We ran r²SCAN on Ti₆V₂Mo (P1̄) and found that its bulk modulus is 119 GPa.
When ErAgPb (P-62m) is calculated with r²SCAN, the colour CIELAB (L*) is 77, the colour CIELAB (a*) is -1, the colour CIELAB (b*) is -3 and the colour CIELAB (C*) is 3.